Calculated properties

LiLa4Cd3 (I4/mmm, tetragonal)
functional: r2SCAN meta-GGA
net magnetic moment μ: 0.18 μ_B/atom

Ca2Pd6B (P4/mmm, tetragonal)
functional: r2SCAN meta-GGA
mean interband ε″ (800–2500 nm): 28

Sr2PdCuAl4 (Amm2, orthorhombic)
functional: r2SCAN meta-GGA
position of the reflectivity dip: 530 nm
R_min at the reflectivity dip: 44 %

Nb4Sn3 (I4/mmm)
functional: r2SCAN meta-GGA
shortest Nb–Sn distance: 2.92 Å
nearest-neighbour Nb–Nb distance: 2.93 Å

Hf3RuPd2 (P4/mmm)
functional: r2SCAN meta-GGA
5d-projected local density of states at the Fermi level per eV per hafnium atom: 0.68
4d-projected local density of states at the Fermi level per eV per ruthenium atom: 0.30
4d-projected local density of states at the Fermi level per eV per palladium atom: 0.21

Co5CuGa6 (P2/m, monoclinic)
functional: r2SCAN meta-GGA
number of electrons in occupied 4p states per Ga atom: 2.4
centroid of the occupied Ga 4p PDOS (EF = 0): -4.75 eV

Y2B3C (Pmm2, orthorhombic)
functional: r2SCAN meta-GGA
interband part of Im ε(ω) at a photon energy of 3 eV: 12
interband part of Im ε(ω) at a photon energy of 5 eV: 7.0

TlMnAsI6 (P312, trigonal)
functional: r2SCAN+U+rVV10
E above hull: 47 meV per atom
ρ_calc: 5.16 g/cm3
E_form (SOC): -0.460 eV atom⁻¹